First-principles data

ZrTiN [C2/m] / r²SCAN / zirconium site moment 0.04 μB / titanium site moment 0.08 μB
Ba$_2$WF$_8$ [C2/m] / r2SCAN+U / tungsten site moment 0.91 μB